Crystal  Space group  System  Functional  Remark  Result
Sn-doped rutile TiO2 (6 Sn replacing Ti in 8 formula units)  -  one quasi-random cell, stress-free, space group Imm2  LDA  not checked against measurements  calculated band-gap energy 2.05 eV
gas-phase reaction AlMe2(nBu) → AlHMe2 + C4H8  -  C4H8: 1-butene  transition-state theory on PBE0-D3(BJ)  not checked against measurements; the saddle lies below the separated products  log10 of the HPL rate constant k∞ in s⁻¹ at 200 °C 0.2; log10 of the HPL rate constant k∞ in s⁻¹ at 300 °C 2.5; log10 of the HPL rate constant k∞ in s⁻¹ at 400 °C 4.1
TiN  Fm-3m  N lattice sites left vacant at random, defect-to-lattice-site ratio 2.9:100, corresponding to 6% of the nitrogen positions  GGA-PBEsol  -  crystal density 5.44 g/cm³; relative volume difference from the pristine crystal with the same number of sites (uncertain by 0.5 percentage points or more) -0.1 %
IrOCp adsorbed on Ir(211)  -  -  RPBE//rev-vdW-DF2  the same calculation in rev-vdW-DF2 missed its lab check; some starts fell apart, so it may be short-lived  formation energy w.r.t. Ir(s) + CH4(g) + H2O(g) + H2(g) 6.41 eV
reaction Rh(CH2CHCH2)3(g) + 9/2 N2H4(g) → Rh(s) + 6 HCN(g) + 15/2 H2(g) + 3/2 N2(g) + 3 CH4(g)  -  -  r²SCAN+rVV10//rev-vdW-DF2  this method missed its lab check, putting depositions too far uphill  E_elec(products) − E_elec(reactants) 3.78 eV; Gibbs reaction energy at 200 °C, all gases at 1 bar each -6.75 eV; Gibbs reaction energy at 300 °C, all gases at 1 bar each -8.47 eV; Gibbs reaction energy at 400 °C, all gases at 1 bar each -10.21 eV
wurtzite CoO(0001) with 5.7 bridging OH per nm² (a model of cobalt's native oxide)  -  reaction aniline → NHPh* + H* (by N-H scission), 1.40 nm² cell  r²SCAN+rVV10  not checked against measurements  reaction energy before product desorption, relative to the separated reactants -0.96 eV
H2O adsorbed on Co/Si-terminated CoSi2(110)  -  -  detailed balance with unit sticking on RPBE//rev-vdW-DF2  the same calculation in rev-vdW-DF2 missed its lab check on binding energies  log10 of the desorption rate constant in s⁻¹ at 200 °C 13.5; log10 of the desorption rate constant in s⁻¹ at 300 °C 13.6; log10 of the desorption rate constant in s⁻¹ at 400 °C 13.7
tetragonal (P42/nmc) Hf0.5Zr0.5O2 with C on 3.12% of the cation sites  -  stress-free, one quasi-random Zr16Hf15CO64 cell  GGA-PBEsol  not checked against measurements; the tetragonal cell is distorted, and is tetragonal only on average  shortest cell edge in the pseudocubic setting 5.070 angstrom; intermediate axis length of the pseudocubic unit cell 5.078 angstrom; largest of the three pseudocubic cell lengths 5.192 angstrom
non-crystalline InGaZnO4  -  Zn atom (bonded to 5 O; 2.47 Å from the defect) at an O vacancy (charge +2; the missing O was bonded to 1 In, 1 Ga and 2 Zn; nearest metals Zn at 1.9 Å, Ga at 2.4 Å, Zn at 2.5 Å, In at 2.6 Å and Ga at 3.4 Å)  r²SCAN  such values missed their lab check; a learned potential made the glass; includes a lasting rearrangement of the glass  ⁶⁷Zn quadrupolar coupling constant C_Q 11.0 MHz; electric field gradient asymmetry parameter 0.73
ZrN  Fm-3m  Zn impurity, chemical potentials bounded by the elemental phases or spontaneous vacancy formation, competing compounds not considered  optB86b-vdW on r²SCAN geometries  the same calculation in r2SCAN missed its lab check  equilibrium activation energy for diffusion by the N vacancy mechanism, relative to its most stable site (Zr-rich limit) 2.93 eV; activation energy for N-vacancy-mediated diffusion at equilibrium under N-rich conditions, referenced to the most stable site 10.95 eV
substitutional Au on the S site in freestanding 1T-HfS2 monolayer  -  -  HSE  -  q at EF = E_VBM + Eg/2 1 e; highest thermodynamically stable charge state 1 e; q_min (stable charge states) 0.00 e
WO2Cl2 + N2H4 → WO(NH2NH)(OH)Cl2 addition transition state in the gas phase  -  via the spin-singlet route  ωB97X-D3(BJ)  -  absolute value of the imaginary frequency 1554 cm-1; Hirshfeld charge of the first reactant fragment -0.25 e
wurtzite ZnO  -  V_Zn–H_i center, charge +1, spin 1, about Cs symmetry, nucleus: O with 4 Zn at 1.95 to 1.98 Å, 3.04 Å from the atom with the most spin, mean of 2 alike  PBEsol on HSE06 geometries  -  ¹⁷O isotropic hyperfine coupling constant -0.47 MHz; anisotropic ¹⁷O hyperfine coupling constant b (A∥ = a + 2b) -2.68 MHz; oxygen-17 quadrupole coupling constant (QCC) -0.53 MHz; ∫(ρ↑ − ρ↓) dV over the atom's Voronoi cell 0.040 electrons
the reaction CH3N* → CH2N* + H* on Al-terminated RuAl(100)  -  -  harmonic transition-state theory on r²SCAN+rVV10//rev-vdW-DF2  the same calculation in rev-vdW-DF2 missed its lab check on barriers  decadic logarithm of the forward rate coefficient in s⁻¹ at 200 °C 6.4; decadic logarithm of the forward rate coefficient in s⁻¹ at 300 °C 7.5; decadic logarithm of the forward rate coefficient in s⁻¹ at 400 °C 8.3; log10 of the reverse reaction rate per site in s⁻¹ at unit coverages and 300 °C 10.7
gas-phase reaction SiH3I → SiH2 + HI  -  -  CCSD(T)//PBE0-D3(BJ)  -  reaction enthalpy at 298 K 297.9 kJ/mol
uncovered (110) face of molybdenum  -  O atom (bonded to H and C, and to Mo of the surface) of intact adsorbed EtCOOH, adsorption density 0.89 nm⁻²  r²SCAN ΔSCF on r²SCAN+rVV10 geometries  not checked against measurements  core-level O 1s binding-energy shift (relative to O bonded to H and C in gaseous EtCOOH, after adding the adsorbate-free surface's work function) -1.90 eV; initial-state part of the O 1s shift (relative to O bonded to H and C in gaseous EtCOOH, after adding the adsorbate-free surface's work function) 1.30 eV; final-state (screening) part of the O 1s shift (relative to O bonded to H and C in gaseous EtCOOH, after adding the adsorbate-free surface's work function) -3.20 eV
In-Ga-Zn oxide (amorphous, 2:1:1 metal atomic ratio)  -  metal with a share of the trapped electrons at an O vacancy (charge 0)  LAK on r²SCAN geometries  such values missed their lab check; a learned potential made the glass; some sites may ionize in a larger cell  arithmetic mean of the unsigned ⁶⁷Zn quadrupole couplings C_Q (eQV_zz/h) at 5 such zinc sites 24.4 MHz; minimum magnitude of the ⁶⁷Zn quadrupolar coupling constant C_Q over 5 sites where that atom is Zn 15.8 MHz; largest absolute ⁶⁷Zn quadrupole coupling constant C_Q among 5 sites occupied by Zn 45.9 MHz; 1σ width of the distribution of zinc-67 quadrupolar coupling (C_Q) magnitudes over 5 Zn sites 12.6 MHz; mean absolute ⁷¹Ga quadrupolar coupling constant C_Q over 16 sites where that atom is Ga 19.2 MHz; ⁷¹Ga QCC magnitude (C_Q), min. of 16 sites where the metal is Ga 10.9 MHz
Pd3Si-terminated Fe2P-type Pd2Si(0001) / 7 atomic planes of N-terminated rock-salt TiN(111) / Pd3Si-terminated Fe2P-type Pd2Si(0001) junction  -  layers given from bottom to top, coincidence supercell of 3:13:3 surface cells, strain ≤ 2.6%, close-packed directions rotated by 7° then 7° from one crystal to the next, leads in twin orientation  PBEsol + Landauer transport  the same calculation in r2SCAN missed its lab check on sharp joins of pure metals; an idealized interface  Sharvin-corrected specific resistance 6.67 fΩ m²; 1 − T̄ (T̄ = mean electron transmission probability) 76.2 %; Landauer conductance divided by cross-sectional area 0.1143 ×10¹⁵ S/m²
NH2/NH-terminated β-Si3N4(0001) (6.0/6.0 per nm²) after swapping 0.7 NH2 per nm² for Cl  -  simulation cell with a 1.50 nm² cross-section parallel to the surface  r²SCAN+rVV10  from a provisional projection  ICOHP_avg,before of retained Si–N back bonds for surface Si that ends up bonded to 1 added Cl -8.21 eV; back-bond strength as mean ICOHP after modification, intact Si–N bonds of surface Si bonded to 1 added Cl -8.32 eV
antipolar Pbca HfO2 (100) slab in vacuum (6 cation layers)  -  Miller indices referred to a 10.0 × 5.2 × 5.0 Å cell, under +1.5% biaxial strain, clean surfaces  r²SCAN+rVV10  this method missed its lab check; it may have no barrier to the lower form; only metastable  cation interlayer relaxation Δd_1,2 vs. bulk (counted from the surface inward, top and bottom averaged) -2.5 %; cation interlayer relaxation Δd_2,3 vs. bulk (counted from the surface inward, top and bottom averaged) 0.2 %; cation interlayer relaxation Δd_3,4 vs. bulk (counted from the surface inward, top and bottom averaged) -0.2 %
Ti2CN  I41/amd  interstitial Al, an ordered alloy  r²SCAN  -  partial charge on aluminum from Bader analysis 2.37 e; atomic magnetic moment of aluminum 0.0 μB; defect relaxation volume 19.5 Å^3; minimum Al-N distance 1.82 angstrom; minimum Al-C distance 1.89 angstrom; minimum Al-Ti distance 2.24 angstrom
free pair of neutral bromine and mercury atoms  -  lowest electronic state obtained, classical binary collision, repulsive part of the potential only, energy in the centre-of-mass frame  scalar-relativistic MP2  not checked against measurements  momentum-transport cross section for collisions at 100 eV 5.10 Å²; momentum-transport cross section for collisions at 300 eV 3.32 Å²; momentum-transport cross section for collisions at 1000 eV 1.90 Å²; momentum-transport cross section for collisions at 3000 eV 1.04 Å²
transition state for gas-phase ligand exchange between MoO2Cl2 and SiH(CH3)3 to give MoH(O)2Cl and SiCl(CH3)3  -  via the spin-singlet route  ωB97X-D3(BJ)  -  absolute value of the imaginary frequency 175 cm-1; r(Mo–Si) for the extra bond linking the two reactants 3.22 angstrom; bond order (Mayer) of the additional Mo···Si bonding interaction between the reactants 0.18; Hirshfeld charge of the first reactant fragment -0.16 e
gas-phase dissociative ionization e⁻ + LaCl3(OMe2) → LaCl2(OMe2) + Cl⁺ + 2 e⁻  -  -  B2GP-PLYP-D3(BJ)//ωB97X-D3(BJ)  not checked against measurements  reaction threshold energy from thermochemistry at 0 K 18.47 eV
gas-phase dissociative electron attachment e⁻ + HfCl4(PMe3) → HfCl3(PMe3) + Cl⁻  -  -  B2GP-PLYP-D3(BJ)//ωB97X-D3(BJ)  not checked against measurements  reaction threshold energy from thermochemistry at 0 K 1.65 eV
hydroxylated (110) face of rutile SnO2 with 4.7 terminal OH and 4.7 bridging OH per nm²  -  reaction O-H* + ZnCl2 → O-ZnCl* + HCl (first ligand exchange), cell cross-section 1.29 nm² parallel to the surface  RPBE//r²SCAN+rVV10  not checked against measurements; sensitive to the slab's thickness  pre-reaction adsorption energy, negative when bound -0.39 eV; net reaction energy including product desorption, from separated reactants to separated products 0.45 eV; E(adsorbed products) − E(separated reactants), before desorption 0.58 eV; E_des (product) -0.12 eV
C6H6 on Ni(111)  -  -  r²SCAN+rVV10//rev-vdW-DF2  the same calculation in rev-vdW-DF2 missed its lab check  ΔE_ads (negative for stable adsorption) -1.88 eV; ΔEf [CH4(g)/H2(g) reference] 5.39 eV
free-standing (110) slab of tetragonal (P42/nmc) ZrO2 with 4 cation layers  -  indexed with a = 3.6 Å, b = 3.6 Å, c = 5.2 Å, coverage of 2 H2O per 26 Å² on each surface  r²SCAN+rVV10  not checked against measurements  cation interlayer relaxation Δd_1,2 vs. bulk (counted from the surface inward, top and bottom averaged) 0.0 %; cation interlayer relaxation Δd_2,3 vs. bulk (counted from the surface inward, top and bottom averaged) -0.2 %
In-Ga-Zn oxide (amorphous, 1:4:1 metal atomic ratio)  -  Ga atom (neighbours O at 1.87, 1.88, 1.89, 1.99 and 2.12 Å; nearest metal Zn at 2.88 Å; 2.62 Å from the defect) at interstitial H (charge 0; as H on metal; nearest metals Zn at 2.0 Å, Ga at 2.1 Å, Ga at 2.6 Å, Ga at 2.9 Å and Ga at 3.2 Å)  HSE06 on r²SCAN geometries  a learned potential made the glass; this form is never the stable one in HSE06  l = 0 component of the spin population in the atom's PAW augmentation sphere -0.002 electrons; atomic p spin population (PAW sphere) -0.003 electrons; d-projected spin population within the atomic PAW sphere 0.000 electrons
2×1-reconstructed (100) face of silicon with one hydrogen atom chemisorbed on every dimer atom  -  band of the C-H stretch of CH2 bonded to C and N (the lower in wavenumber of 2 such; 2 modes per cell) at the reacting site after the step Si-H* + Hf(NEtMe)4 → Si-Hf(NEtMe)3* + HNEtMe, cell covering 1.2 square nanometres  rev-vdW-DF2  not checked against measurements; the product may have lower forms  integrated IR absorption intensity per cell, polarised along the surface normal 43 km/mol
iridium cluster containing 5 atoms, supported on copper(111)  -  unreacted with the surface  r²SCAN+rVV10  this method missed its lab check; a larger cell may hold a lower, longer shape; the program warned about an electronic state  energy of the heaped or upright form less the flat-lying form 0.87 eV
clean 2×1 Si(001) with all top-layer sites occupied by arsenic  -  reaction Ge (adatom) + As (top layer) → Ge (top layer) + As (adatom) (incorporation of an adatom), cell cross-section 2.36 nm² parallel to the surface  r²SCAN+rVV10  -  mean adatom–host bond distance for germanium 2.46 angstrom